Calculated properties

Crystal & System & Method & Remark & Result \\
\hline
α-cristobalite SiO2(101) with 4.9 single silanols per nm² & band of the Si-O stretch of OH bonded to Hf and Si (one mode per cell) at the reacting site after the step O-HfCl3* + NH3 → O-HfCl2(NH2)* + HCl (earlier: HfCl4 binds at O-H and loses Cl as HCl), 1.6 nm² cell & rev-vdW-DF2 & such values missed their lab check in r2SCAN+rVV10; the product may have lower forms & harmonic normal-mode frequency 806 1/cm \\
Ge(100)-(2×1) with coadsorbed SH and H (one pair per dimer, all SH along one edge of the dimer row) & band of the torsion of SH bonded to Ge (one mode per cell) at the reacting site before the step S-H* + HfCl4 → S-HfCl3* + HCl, 1.3 nm² cell & DFT-PBEsol & - & harmonic normal-mode frequency 344 1/cm \\
hydroxylated hexagonal La$_2$O$_3$(0001) at a coverage of 10.0 OH per nm² & band of the Hf-O stretch of OH bonded to Hf and La (one mode per cell) at the reacting site after the step O-H* + O-HfCl3* → (O)2HfCl2* + HCl (earlier: HfCl4 binds at O-H and loses Cl as HCl), 1.2 nm² cell & DFT-PBEsol & such values missed their lab check in r2SCAN+rVV10; one of several forms of this termination; the product may have lower forms & harmonic normal-mode frequency 419 1/cm \\
clean alpha-Al$_2$O$_3$ (0001) & gain peak (mostly the rock of CH3 bonded to N; the 3rd highest in wavenumber of 4 such) in the infrared difference spectrum (after less before, reacting groups only, field normal to the surface, 20 cm-1 line width) of the step SiMe2(NMe2)2 → SiMe2(NMe2)* + NMe2*, 1.4 nm² cell & r2SCAN+rVV10 & such values missed their lab check in r2SCAN+rVV10; other bonds also changed, which the equation doesn't show; the product may have lower forms & harmonic normal-mode frequency 1195 1/cm \\
bare Ru(0001) surface & band of the symmetric Ru-C stretch of CH2 bonded to three Ru (one mode per cell) at the reacting site after the step Me* → CH2* + H* (earlier: Me is adsorbed alone), 1.0 nm² cell & DFT-PBEsol & such values missed their lab check in r2SCAN+rVV10; the product may have lower forms & harmonic normal-mode frequency 551 1/cm \\
bare Mo(110) surface & band of the C-H stretch of CH bonded to two C and two Mo (the higher in wavenumber of 2 such; one mode per cell) at the reacting site after the step C5H5* → C5H4* + H* (earlier: Cp is adsorbed alone), 1.1 nm² cell & r2SCAN+rVV10 & such values missed their lab check in r2SCAN+rVV10; the product may have lower forms & harmonic normal-mode frequency 2905 1/cm; 0→1 transition wavenumber (Morse oscillator estimate) 2753 1/cm; harmonic frequency with H replaced by D 2152 1/cm \\
3C-SiC & vacancy–hydrogen defect pair (V$_{\mathrm{C}}$–H$_{\mathrm{i}}$), 3C polytype, charge +1, Cs but nearly C2v symmetry, local vibrational mode: the highest of 2, mainly a stretch of Si-H & DFT-r2SCAN & rough, as the stretch pulls hard on its neighbours & mode frequency (harmonic) 1516 1/cm; harmonic frequency calculated in the 90-atom host supercell with one k-point 1505 1/cm; harmonic vibrational frequency of the deuterated defect (H → D) 1114 1/cm \\
hydroxylated monoclinic HfO$_2$($\bar{1}$11) with terminal and bridging OH densities of 2.3 and 2.3 nm⁻² respectively & band of the antisymmetric Hf-O stretch of O bonded to three Hf and Si (one mode per cell) at the reacting site after the step O-H* + SiH3(NSi2H6) → O-SiH3* + disilazane, 1.3 nm² cell & r2SCAN+rVV10 & such values missed their lab check in r2SCAN+rVV10; the product may have lower forms; less sure, as it couples to atoms that were held & harmonic normal-mode frequency 489 1/cm; harmonic frequency with H replaced by D 415 1/cm \\
β-Si$_3$N$_4$(0001) surface terminated with 6.0 NH$_2$ and 6.0 NH per nm² & band of the scissor of NH2 bonded to Si (3 modes per cell) at the reacting site before the step N-H* + Mo(NtBu)2(NMe2)2 → N-Mo(NtBu)2(NMe2)* + HNMe2, 1.5 nm² cell & r2SCAN+rVV10 & such values missed their lab check in r2SCAN+rVV10 & intensity-weighted harmonic frequency ΣI_iω_i/ΣI_i 1530 1/cm; harmonic frequency with H replaced by D 1147 1/cm \\
OH-terminated monoclinic ZrO$_2$(001) (7.5 bridging OH nm⁻²) & band of the bend of OH bonded to two Zr (the highest in wavenumber of 3 such; 3 modes per cell) at the reacting site before the step O-H* + MoO2Cl2 → O-MoO2Cl* + HCl, 1.1 nm² cell & rev-vdW-DF2 & such values missed their lab check in r2SCAN+rVV10 & intensity-weighted harmonic frequency ΣI_iω_i/ΣI_i 1014 1/cm \\
CdTe & arsenic–phosphorus defect pair (As$_{\mathrm{Te}}$–P$_{\mathrm{Te}}$), charge +2, C1 symmetry, further mode above the host's phonon bands: the 4th highest of 4 calculated, largest on a Te with 4 Cd as neighbours & DFT-r2SCAN & the defect has a further local mode, which wasn't calculated & mode frequency (harmonic) 170 1/cm \\
Ir(111) surface with a (2×2) overlayer of O in fcc hollows at 0.25 ML coverage & band of the skeletal bend at CH bonded to two C and Ru (mixed with the antisymmetric Ru-C stretch of CH bonded to two C and Ru; the 3rd highest in wavenumber of 3 such; 2 modes per cell) at the reacting site after the step Ru(EtCp)2 → C14H17Ru* + H* (Ru(EtCp)2 dissociates at a C-H bond of an ethyl's CH3), 1.0 nm² cell & DFT-PBEsol & such values missed their lab check in r2SCAN+rVV10; the product may have lower forms & intensity-weighted harmonic frequency ΣI_iω_i/ΣI_i 583 1/cm \\